Computed values

AuGaOY₄ (space group P2₁/m), neutral yttrium vacancy defect (next to 1 Au and 1 O), 28-atom supercell, referenced to the pure elements | PET-OMAD-S (machine-learned potential) | formation energy: 2.5 eV
CsI₃Zn (space group C2/m) | PBEsol | shortest distance between two atoms: 2.564 Å
AuPd₂Ta (space group Fmmm) | HSE12s | volume: 16 Å³ per atom
In7As3Sb4 (space group C2/m), Hg substituting for In (next to 1 As and 5 Sb), 1 in 21 | r2SCAN+SOC | density of states within about 0.4 eV of the Fermi level: 0.473 states/eV per atom
Ag₂Pd₅Sc (space group I4/mmm) | r2SCAN | lattice constant a: 4.027 Å | lattice constant c: 15.67 Å | density: 10.36 g/cm³ | mean distance to the nearest neighbour: 2.794 Å | shortest distance between two atoms: 2.781 Å
ClO₄Sb₃ (space group P2/c), neutral chlorine vacancy defect, 32-atom supercell | RS-DDH | theoretical widest gap near the Fermi level: 2.099 eV | theoretical gap between filled and empty levels: 1.325 eV | net spin moment of the cell: 1 μB
W3GaAl3Ge2 (space group C2), (001) surface, 13.3 Å film | PBEsol | theoretical band gap: 0.0 eV
CuSnZr (space group P6̄m2), lead substituting for tin, on 1 of 12 sublattice sites | HSE06 | density of states within about 0.4 eV of the Fermi level: 0.315 states/eV per atom
CuGa₂Te₄(101) (space group I4̄2m), 5.2 Å thin film | r2SCAN | surface energy: 0.4 J/m²
Al₂BaSi₂(101) (space group I4/mmm), 16.0 Å thin film | HSE06 (remark: doubtful: it includes the strain energy of another functional's geometry) | surface energy: 0.7 J/m²
AgBPdPt (space group R3m) | PBEsol | bulk modulus: 151 GPa
Al₄Ba₂GaSi₃ (space group P4̄m2) | r2SCAN | lattice constant a: 4.665 Å | lattice constant c: 10.18 Å